DFT results

## α-cristobalite SiO2(101) with 4.9 single silanols per nm², reaction O-H* + SiMe3(NHSiMe3) → O-SiMe3* + SiMe3(NH2) (first ligand exchange), 1.63 nm² cell
transition-state theory on rev-vdW-DF2//r2SCAN+rVV10 results
remark: r2SCAN+rVV10 missed its lab check on barriers
log10 k_ads→TS (k in s⁻¹) at 100 °C: 1.3
log10 k_ads→TS (k in s⁻¹) at 200 °C: 3.5
log10 k_ads→TS (k in s⁻¹) at 300 °C: 5.0
log10 k_ads→TS (k in s⁻¹) at 400 °C: 6.1

## Si(001)-2×1 surface with a single subsurface Ge atom beneath the reactive site, otherwise clean, reaction H* + H* → H2(g) (recombinative desorption) at neighbouring atoms of two dimers in one row (Si-H and Si-H), surface cell area 2.36 nm²
transition-state theory on HSE06-D3(BJ)//r2SCAN+rVV10 results
remark: r2SCAN+rVV10 missed its lab check on barriers; a bare dimer is flat rather than buckled in some state
log10 of the rate constant in s⁻¹ at 400 °C: -2.2
log10 of the rate constant in s⁻¹ at 600 °C: 1.6
log10 of the rate constant in s⁻¹ at 800 °C: 4.0
log10 of the rate constant in s⁻¹ at 1000 °C: 5.6

## hydrogen-passivated silicon (110) surface outside the reaction site, reaction GeH3C4H9(g) → GeH2C4H9* + H* (dissociative adsorption) at two bonded surface atoms (bare Si and bare Si), surface cell area 1.25 nm²
transition-state theory on r2SCAN+rVV10 results
remark: this method missed its lab check on barriers
log10 k_ads→TS (k in s⁻¹) at 400 °C: 9.8
log10 k_ads→TS (k in s⁻¹) at 600 °C: 10.5
log10 k_ads→TS (k in s⁻¹) at 800 °C: 10.9
log10 k_ads→TS (k in s⁻¹) at 1000 °C: 11.3